DFT results

formula & symmetry & system & theory & remark & E_form [eV] \\
\hline
WGeSi & Cm & neutral Ge vacancy (next to 2 Ge, 3 Si and 5 W), 36-atom supercell, referenced to the pure elements & r2SCAN & - & 1.62 \\
Ga4TeSeS2 & P3m1 & neutral S vacancy (site 1 of 2), 32-atom cell, from the pure elements & PET-OMAD-S+D3(BJ) (machine-learned potential) & - & 3.37 \\
MgCdZn3Se5 & Imm2 & neutral Se vacancy (site 5 of 5), 30-atom supercell, referenced to the pure elements & r2SCAN & - & 3.68 \\
Ru4Ge3C & R3 & neutral Ru vacancy (site 2 of 2), 32-atom supercell, referenced to the pure elements & LDA & doubtful: it includes the strain energy of another functional's geometry & 1.77 \\
SnSi3 & P-4m2 & neutral Si vacancy (next to 4 Si), 32-atom host supercell, Si-rich regime & r2SCAN & doubtful: it includes the strain energy of another functional's geometry & 3.93 \\
Ta2VB6 & R-3m & neutral vanadium vacancy, 36-atom supercell, referenced to the pure elements & PBE & - & 0.92 \\
SnGeHf2O8 & Cmm2 & neutral O vacancy (site 3 of 4), 24-atom supercell, referenced to the pure elements & MACE-MPA-0 (machine-learned potential) & - & 4.17 \\
In2GaAs3 & Cm & neutral In vacancy (site 3 of 4), 36-atom supercell, referenced to the pure elements & r²SCAN+rVV10 & doubtful: it includes the strain energy of another functional's geometry & 3.92 \\
Ru2RhNiAl4 & R-3m & neutral antisite Rh on the Ru sublattice, 32-atom supercell, referenced to the pure elements & PBE & - & -0.68 \\
Zr2GeSiO8 & I-4 & neutral O vacancy (next to 1 Si), 24-atom cell, from the pure elements & MACE-MPA-0 (machine-learned potential) & - & 5.61 \\
RuGa3 & P42/mnm & neutral Ga vacancy (2-fold site), 32-atom cell, Ru-rich & PBE & doubtful: it includes the strain energy of another functional's geometry & 1.78 \\
MoPtNi & Imm2 & neutral antisite Pt on the Ni sublattice, 27-atom supercell, referenced to the pure elements & RPBE & doubtful: it includes the strain energy of another functional's geometry & 0.21 \\
MgCd2Zn3O6 & C2 & neutral Zn vacancy (site 1 of 2), 36-atom cell, from the pure elements & r²SCAN+rVV10 & doubtful: it includes the strain energy of another functional's geometry & 6.22 \\
SnSiO4 & Cmmm & neutral Si vacancy, 24-atom supercell at +0.8% (001) epitaxial strain ({001} in tetragonal indexing), pure-element chemical potentials & PBE+D3(BJ) & doubtful: it includes the strain energy of another functional's geometry & 13.34 \\
manganese diboride & P6/mmm & neutral H in an interstitial position, 24-atom host supercell, B-rich regime & PBEsol & - & 2.03 \\
In3AlGa2N6 & P31m & neutral N vacancy (next to 1 Ga and 3 In), 36-atom supercell, referenced to the pure elements & PBE & doubtful: it includes the strain energy of another functional's geometry & 0.91 \\